Simulation summary

| Crystal | Symmetry | Case | Method | Result |
|---|---|---|---|---|
| ordered Si0.5Ge0.5 | P3m1, No. 156 | under biaxial strain of +4.5% in the (0001) plane | r2SCAN | lowest ω_opt(Γ) (< 0 if imaginary) 61.02 cm-1 |
| GeSi2C3 | P3m1 | on the lattice of TiSi2C3 | TASK | computed min. direct gap 3.814 eV |
| Zr2SnS2Se4 | P3m1, No. 156 | - | TASK | electron effective mass m* 0.50 m0 |
| CrCdAlF6 | P312, No. 149 | using the CrCdInF6 cell parameters | HSE06 | net spin moment 0.3 μB per atom |
| MnCoSi4 | P4/mmm, No. 123 | - | MACE-MPA-0 (machine-learned potential) | lowest ω_opt(Γ) (< 0 if imaginary) 101.7 cm-1 |
| Nb2C | Pnnm | - | optB88-vdW | N(E) within ~0.2 eV of E_F 0.467 states/eV per atom |
| D03 Cu3Al | - | - | PBEsol+SOC | N(E) within ~0.2 eV of E_F 0.267 states/eV per atom |
| ZrIrPdAl | F-43m, No. 216 | - | PBEsol | computed bandgap 0.0 eV |